Q: What does HSE06 give for HgZn3SeTe2S in No. 6?
A: The E_form is -0.6 eV per atom.